{"compound": "Mg3SeTe2", "space_group": "No. 164", "method": "PBE", "average electron effective mass [m_e]": 0.24}
{"compound": "SnSiO4", "space_group": "No. 5", "method": "r2SCAN", "average electron effective mass [m_e]": 0.63}
{"compound": "Bi2S3", "system": "free-standing 2D crystal, -1% biaxial strain in its plane", "method": "PBEsol", "average electron effective mass [m_e]": 0.31}
{"compound": "CdF2", "system": "sheet", "method": "PBE+D3", "average electron effective mass [m_e]": 0.55}
{"compound": "MgHgIn4S8", "space_group": "No. 216", "system": "+1.5% biaxial strain in the (110) plane", "method": "r2SCAN", "average electron effective mass [m_e]": 0.12}
{"compound": "Cu2InGaO4", "space_group": "No. 164", "method": "PW91", "average electron effective mass [m_e]": 0.45}
{"compound": "CsFeS2", "space_group": "No. 71", "system": "+1.5% uniaxial strain along [010], other dimensions held", "method": "r2SCAN+rVV10", "remark": "doubtful", "average electron effective mass [m_e]": 4.67}
{"compound": "Al5P3As2", "space_group": "No. 44", "method": "PBEsol", "remark": "doubtful", "average electron effective mass [m_e]": 0.32}
{"compound": "NaLiNb2O6", "space_group": "R3", "system": "at 3 GPa", "method": "PBE", "average electron effective mass [m_e]": 1.29}
{"compound": "Hf2GeSiO8", "space_group": "No. 119", "method": "r2SCAN", "average electron effective mass [m_e]": 0.59}
{"compound": "3C-SiC", "space_group": "F-43m", "method": "PBE+D3(BJ)", "average electron effective mass [m_e]": 0.29, "experimental value": "electron mass = 0.31 m_e (zincblende)"}
{"compound": "Zn2SnGeO6", "space_group": "No. 146", "system": "+1.5% biaxial strain in the (0001) plane", "method": "GLLB-SC", "average electron effective mass [m_e]": 0.25}